Compound	Symmetry	Case	Method	Remark	Surface energy γ [J/m^2]
(11-20) V4SnC2Se surface	P-6m2, #187	4.6 Å film	HISS	doubtful: it includes the strain energy of another functional's geometry	1.69
(0001) ilmenite-type CoTiO3 surface	-	18.4 Å film	rigid-ion Morse (force field)	-	0.98
Ir3Ni	I4/mmm	(100) surface, 7.5 Å film	DFT-LDA	doubtful: it includes the strain energy of another functional's geometry	3.66
(010) Ge3O4 surface	Pbam, #55	12.5 Å film	MACE-MPA-0 (machine-learned potential)	-	0.28
Zr3Zn2O	P4132	(001) surface, 7.2 Å film	DFT-LDA	doubtful: it includes the strain energy of another functional's geometry	2.02
(001) Pd8AuIn2 surface	Immm, #71	12.0 Å film	DFT (PBEsol)	-	1.64
(110) RbKMnF6 surface	F-43m, #216	8.8 Å film	r2SCAN+rVV10	doubtful: it includes the strain energy of another functional's geometry	0.25
(100) CaMgPt2Al surface	I-4m2, #119	6.1 Å film	PET-OMat-S (machine-learned potential)	-	0.99
(100) Mg2C3 surface	C2/m, #12	9.3 Å film	DFT-LDA	doubtful: it includes the strain energy of another functional's geometry	1.96
(100) BaLaFeO4 surface	I4mm, #107	5.6 Å film	r2SCAN meta-GGA	-	1.00
(11-20) ordered Ba0.5Ca0.5As surface	P-6m2, #187	14.2 Å film	rev-vdW-DF2	doubtful: it includes the strain energy of another functional's geometry	0.86
(010) Ga2AlP2Sb surface	Cm, #8	8.0 Å film	DFT (PBEsol)	-	0.72
(001) YRu4Sn6 surface	I-42m, #121	9.8 Å film	r2SCAN+SOC	doubtful: it includes the strain energy of another functional's geometry	1.54
Fe6Co5Ni	P-3m1	(10-10) surface, 10.3 Å film	EAM (force field)	-	1.98
HfV6Ge6	P6/mmm	(10-11) surface, 11.7 Å film	r2SCAN meta-GGA	-	1.99
(11-20) KLiPdCl6 surface	P312, #149	9.4 Å film	rSCAN	doubtful: it includes the strain energy of another functional's geometry	0.39